DFT results

Compound  Space group  Theory  Remark  Result
RuAg₃Br₂F₆  C2/m  r2SCAN meta-GGA  -  Néel temperature 11 K; magnetic transition temperature from mean-field theory (MFT) 18 K; Weiss temperature -29 K; magnon band width 4.1 meV; maximum spin-wave velocity 3.2 km s⁻¹; slowest magnon speed 0.55 km s⁻¹
Cr2Pt6B  Fm-3m  r2SCAN meta-GGA  -  G 51.4 GPa; Young modulus 143 GPa; ν 0.39; D_calc 16.4 g cm⁻³; K 221 GPa; universal anisotropy index A^U 0.00
Ca6Cu2Al  Immm  r2SCAN meta-GGA  -  unscreened plasma frequency 2.26 eV; vF,rms 2.99 ×10⁵ m/s; ρ·λ 32.9 ×10⁻¹⁶ Ω m²; minimum plasma frequency 1.69 eV; max. plasma freq. 2.98 eV; resistivity–mean free path product along the best axis 21.3 ×10⁻¹⁶ Ω m²
Pd₆MgSb₂  C2/m  r2SCAN meta-GGA  -  average Bader charge of Mg 1.61 e; average Bader charge of Pd -0.40 e; average Bader charge of Sb 0.40 e
Mg3Cu2Al  Fd-3m  r2SCAN meta-GGA  -  abs. cross section per particle volume (small sphere in water, 400–700 nm) 9.7 μm²/μm³; abs. cross section per particle volume (small sphere in water, 700–1350 nm) 2.2 μm²/μm³
Co₂La₂O₇  I4̄  r²SCAN+U  -  magnitude of e²qQ/h at the Co site 87.5 MHz; highest zero-field quadrupole resonance frequency of the Co nuclei 18.7 MHz
AlCu₃  I4/mmm  r2SCAN meta-GGA  -  λ_dip (reflectance) 550 nm; reflectance at the dip minimum 35 %
Cu3Au-type Pt₃Mn  -  r2SCAN meta-GGA  metallic, and in good metals electrons carry most of the heat  κe at 300 K (Wiedemann–Franz, PBEsol) 95 W m-1 K-1; bulk modulus divided by modulus of rigidity 2.45; compressional wave velocity 4.45 km s⁻¹; transverse speed of sound 2.29 km s⁻¹; mean acoustic wave velocity 2.56 km s⁻¹; Debye temperature 310 K; theoretical minimum κL 0.83 W m-1 K-1
AuO₂H  P1̄  r2SCAN meta-GGA  -  distance between the nearest oxygen and hydrogen atoms 1.08 Å; distance between the nearest gold and oxygen atoms 1.99 Å
Cs2Cu2HfTe4  C222  r²SCAN+rVV10  -  computed spin-orbit-corrected direct band-gap energy 1.77 eV
Ti₅La₄Ba₂O₁₈  R3m  r2SCAN meta-GGA  -  electron effective mass mn* (density of states) 5.6 mₑ; effective DOS Nc (T = 300 K) 3.3e+20 cm⁻³; energy separation to the next conduction band 0.00 eV; effective mass (holes) 3.5 mₑ; mh* (DOS) 6.1 mₑ; 300 K effective density of valence-band states NV 3.8e+20 cm⁻³
ZnAgRh₂Ba₄  P6̄m2  r²SCAN+rVV10  -  electric field gradient (EFG) Vzz at silver nuclei 12.0 ×10²¹ V/m²; electric field gradient asymmetry η at the silver nucleus 0.00; electric field gradient (EFG) Vzz at zinc nuclei 8.22 ×10²¹ V/m²; electric field gradient asymmetry η at the zinc nucleus 0.00; magnitude of e²qQ/h at the Zn site 24.3 MHz; highest zero-field quadrupole resonance frequency of the Zn nuclei 7.28 MHz
CuPb₃Ge₅O₁₄  C2/c  r2SCAN meta-GGA  -  300 K effective density of valence-band states NV 3.4e+20 cm⁻³; E(VB) − E(VB−1) in the spin channel of the valence-band maximum 0.00 eV; splitting between the highest spin-up and highest spin-down valence states 0.19 eV
PdCo₅Sc₆  Cmmm  r2SCAN meta-GGA  -  average Bader charge of Sc 1.45 e; average Bader charge of Co -1.40 e; average Bader charge of Pd -1.75 e
Na2YAcS4  P2/m  r²SCAN+rVV10  -  hole effective mass at 2 degrees from the direction perpendicular to the bc plane 1.2 mₑ; m* of holes at 2° from the c-axis 2.1 mₑ; hole effective mass along [010] 2.5 mₑ
Ca2Ru3O8  C2/m  r2SCAN meta-GGA  -  elastic stiffness constant C44 45.8 GPa; elastic stiffness constant C55 50.0 GPa; elastic stiffness constant C66 29.7 GPa; elastic stiffness constant C15 -1.6 GPa; elastic stiffness constant C25 1.8 GPa; elastic stiffness constant C35 -6.5 GPa
Au₂Pt₄Si₇  C2/m  r2SCAN meta-GGA  -  interband contribution to ε2 at 3 eV 15; interband contribution to ε2 at 5 eV 8.1
Ca2Rh4Ge3Sb  P-4m2  r2SCAN meta-GGA  -  intensity reflection coefficient at 450 nm 46 %; intensity reflection coefficient at 550 nm 51 %; intensity reflection coefficient at 633 nm 62 %; intensity reflection coefficient at 650 nm 63 %
Fe₂FrCl₆  C2  r²SCAN+U+rVV10  -  electron effective mass mn* (density of states) 10 mₑ; effective DOS Nc (T = 300 K) 8.2e+20 cm⁻³; separation between the lowest conduction band and the next one of the same spin 0.02 eV; effective mass (holes) 20 mₑ; mh* (DOS) 11 mₑ; 300 K effective density of valence-band states NV 9.6e+20 cm⁻³
Sc8FeGa3  P63mc  r2SCAN meta-GGA  -  average Bader charge of Sc 1.29 e; average Bader charge of Fe -3.09 e; average Bader charge of Ga -2.40 e
Cu2MgI4  P-42m  r²SCAN+rVV10  -  energy above hull (E_hull) 56 meV atom⁻¹; atomization energy per atom 2.85 eV/atom; D_calc 4.93 g cm⁻³; formation energy with SOC -0.562 eV/atom
Al₂Ta  Cmcm  r2SCAN meta-GGA  -  tantalum 5d occupation number per atom 4.3; tantalum 5d band centre (filled states only, Fermi level at zero) -2.29 eV; aluminum 3p occupation number per atom 2.2; aluminum 3p band centre (filled states only, Fermi level at zero) -3.68 eV
ordered AuTe₁.₅Se₀.₅  P1̄  r²SCAN+rVV10  -  distance between the nearest gold and selenium atoms 2.59 Å; distance between the nearest tellurium and selenium atoms 2.66 Å; distance between the nearest gold and tellurium atoms 2.72 Å
C₅H₄N₂O₇U  P2₁/c  r²SCAN+rVV10  -  bulk modulus divided by modulus of rigidity 2.33; compressional wave velocity 3.80 km s⁻¹; transverse speed of sound 1.99 km s⁻¹; mean acoustic wave velocity 2.22 km s⁻¹; Debye temperature 302 K; theoretical minimum κL 0.90 W m-1 K-1
InAg₇Ba₂  P4̄m2  r2SCAN meta-GGA  -  magnitude of e²qQ/h at the In site 136 MHz; highest zero-field quadrupole resonance frequency of the In nuclei 22.6 MHz
PtV₂  Fmmm  r2SCAN meta-GGA  -  abs. cross section per particle volume (small sphere in water, 400–700 nm) 8.5 μm²/μm³; abs. cross section per particle volume (small sphere in water, 700–1350 nm) 3.6 μm²/μm³
Au₃Ba₂Ge  Pmm2  r2SCAN meta-GGA  -  maximum ρλ over the transport axes 32.0 ×10⁻¹⁶ Ω m²
Mg3Cu4Ge2  P-62m  r2SCAN meta-GGA  -  mean atoms-in-molecules (AIM) basin volume for Mg 6.1 Å^3; mean atoms-in-molecules (AIM) basin volume for Cu 16.6 Å^3; mean atoms-in-molecules (AIM) basin volume for Ge 27.2 Å^3
MnCs₃Br₅  I4/mcm  r²SCAN+U+rVV10  -  300 K effective density of valence-band states NV 2.5e+20 cm⁻³; E(VB) − E(VB−1) in the spin channel of the valence-band maximum 0.00 eV; splitting between the highest spin-up and highest spin-down valence states 0.06 eV
Nb₂NiTe₂O₁₀  P1̄  r²SCAN+U  -  mean atoms-in-molecules (AIM) basin volume for Ni 9.1 Å^3; mean atoms-in-molecules (AIM) basin volume for Nb 9.3 Å^3; mean atoms-in-molecules (AIM) basin volume for Te 16.6 Å^3; mean atoms-in-molecules (AIM) basin volume for O 13.0 Å^3
Bi₂CuPd₉  P4/mmm  r2SCAN meta-GGA  -  distance between the nearest palladium and copper atoms 2.71 Å; NN Pd–Pd separation 2.71 Å; distance between the nearest palladium and bismuth atoms 2.83 Å
Zn₅Ni₆Zr  P2/m  r2SCAN meta-GGA  -  formation energy -0.27 eV/atom